Computed values

ωB97M-V//ωB97X-D3(BJ) run on gaseous SiFI3, name: fluorotriiodosilane finished: I 5p share of the orbital emptied by vertical ionization = 100 %, root-mean-square radius of the orbital emptied by vertical ionization = 2.7 Å
ωB97M-V//ωB97X-D3(BJ) run on gaseous CoI(CO)3, name: tricarbonyliodocobalt (remark: a ground state's spin is unsure; spin-contaminated) finished: I 5p share of the orbital emptied by vertical ionization = 86 %, Co 3d share of the orbital emptied by vertical ionization = 10 %, root-mean-square radius of the orbital emptied by vertical ionization = 1.7 Å
ωB97M-V//ωB97X-D3(BJ) run on gaseous SnI3, name: tin triiodide finished: I 5p share of the orbital emptied by vertical ionization = 53 %, Sn 5p share of the orbital emptied by vertical ionization = 25 %, Sn 5s share of the orbital emptied by vertical ionization = 20 %, root-mean-square radius of the orbital emptied by vertical ionization = 2.5 Å
ωB97M-V//ωB97X-D3(BJ) run on gaseous CoI(CO), name: carbonyliodocobalt finished: I 5p share of the orbital emptied by vertical ionization = 72 %, Co 3d share of the orbital emptied by vertical ionization = 20 %, root-mean-square radius of the orbital emptied by vertical ionization = 1.9 Å
ωB97M-V//ωB97X-D3(BJ) run on gaseous AlMe2I, name: iododimethylaluminium finished: I 5p share of the orbital emptied by vertical ionization = 81 %, C 2p share of the orbital emptied by vertical ionization = 16 %, root-mean-square radius of the orbital emptied by vertical ionization = 2.0 Å
ωB97M-V//ωB97X-D3(BJ) run on gaseous GeCl3I, name: trichloroiodogermane finished: I 5p share of the orbital emptied by vertical ionization = 92 %, Cl 3p share of the orbital emptied by vertical ionization = 6 %, root-mean-square radius of the orbital emptied by vertical ionization = 1.7 Å
ωB97M-V//ωB97X-D3(BJ) run on gaseous GeBr3I, name: tribromoiodogermane finished: I 5p share of the orbital emptied by vertical ionization = 88 %, Br 4p share of the orbital emptied by vertical ionization = 11 %, root-mean-square radius of the orbital emptied by vertical ionization = 1.9 Å
ωB97M-V//ωB97X-D3(BJ) run on gaseous C2F5I, name: pentafluoroiodoethane finished: I 5p share of the orbital emptied by vertical ionization = 96 %, root-mean-square radius of the orbital emptied by vertical ionization = 1.5 Å
ωB97M-V//ωB97X-D3(BJ) run on gaseous InF2I, name: difluoroiodoindium finished: I 5p share of the orbital emptied by vertical ionization = 95 %, root-mean-square radius of the orbital emptied by vertical ionization = 1.5 Å
ωB97M-V//ωB97X-D3(BJ) run on gaseous LaI3, name: lanthanum triiodide finished: I 5p share of the orbital emptied by vertical ionization = 97 %, root-mean-square radius of the orbital emptied by vertical ionization = 2.3 Å
ωB97M-V//ωB97X-D3(BJ) run on gaseous HfOI2, name: diiodooxohafnium finished: I 5p share of the orbital emptied by vertical ionization = 90 %, O 2p share of the orbital emptied by vertical ionization = 9 %, root-mean-square radius of the orbital emptied by vertical ionization = 2.3 Å
ωB97M-V//ωB97X-D3(BJ) run on gaseous MoOI2, name: diiodooxomolybdenum finished: I 5p share of the orbital emptied by vertical ionization = 56 %, Mo 4d share of the orbital emptied by vertical ionization = 43 %, root-mean-square radius of the orbital emptied by vertical ionization = 2.2 Å
ωB97M-V//ωB97X-D3(BJ) run on gaseous CCl2I2, name: dichlorodiiodomethane finished: I 5p share of the orbital emptied by vertical ionization = 98 %, root-mean-square radius of the orbital emptied by vertical ionization = 2.3 Å
ωB97M-V//ωB97X-D3(BJ) run on gaseous InBr2I, name: dibromoiodoindium finished: I 5p share of the orbital emptied by vertical ionization = 92 %, Br 4p share of the orbital emptied by vertical ionization = 6 %, root-mean-square radius of the orbital emptied by vertical ionization = 1.7 Å
ωB97M-V//ωB97X-D3(BJ) run on gaseous SnFI3, name: fluorotriiodotin finished: I 5p share of the orbital emptied by vertical ionization = 99 %, root-mean-square radius of the orbital emptied by vertical ionization = 2.1 Å
ωB97M-V//ωB97X-D3(BJ) run on gaseous MgI(OH), name: hydroxoiodomagnesium finished: I 5p share of the orbital emptied by vertical ionization = 98 %, root-mean-square radius of the orbital emptied by vertical ionization = 1.5 Å
ωB97M-V//ωB97X-D3(BJ) run on gaseous SiBr2I2, name: dibromodiiodosilane finished: I 5p share of the orbital emptied by vertical ionization = 96 %, root-mean-square radius of the orbital emptied by vertical ionization = 2.5 Å
ωB97M-V//ωB97X-D3(BJ) run on gaseous ReI3, name: rhenium triiodide finished: I 5p share of the orbital emptied by vertical ionization = 52 %, Re 5d share of the orbital emptied by vertical ionization = 44 %, root-mean-square radius of the orbital emptied by vertical ionization = 2.3 Å
ωB97M-V//ωB97X-D3(BJ) run on gaseous CClBr2I, name: dibromochloroiodomethane finished: I 5p share of the orbital emptied by vertical ionization = 80 %, Br 4p share of the orbital emptied by vertical ionization = 20 %, root-mean-square radius of the orbital emptied by vertical ionization = 2.0 Å
ωB97M-V//ωB97X-D3(BJ) run on gaseous GaI, name: gallium monoiodide finished: I 5p share of the orbital emptied by vertical ionization = 55 %, Ga 4s share of the orbital emptied by vertical ionization = 27 %, Ga 4p share of the orbital emptied by vertical ionization = 15 %, root-mean-square radius of the orbital emptied by vertical ionization = 2.1 Å
ωB97M-V//ωB97X-D3(BJ) run on gaseous BCl2I, name: dichloroiodoborane finished: I 5p share of the orbital emptied by vertical ionization = 90 %, Cl 3p share of the orbital emptied by vertical ionization = 9 %, root-mean-square radius of the orbital emptied by vertical ionization = 1.7 Å
ωB97M-V//ωB97X-D3(BJ) run on gaseous SiClI2, name: chlorodiiodosilyl radical finished: I 5p share of the orbital emptied by vertical ionization = 37 %, Si 3p share of the orbital emptied by vertical ionization = 30 %, Si 3s share of the orbital emptied by vertical ionization = 20 %, Cl 3p share of the orbital emptied by vertical ionization = 10 %, root-mean-square radius of the orbital emptied by vertical ionization = 2.2 Å
ωB97M-V//ωB97X-D3(BJ) run on gaseous ZnClI, name: chloroiodozinc finished: I 5p share of the orbital emptied by vertical ionization = 97 %, root-mean-square radius of the orbital emptied by vertical ionization = 1.6 Å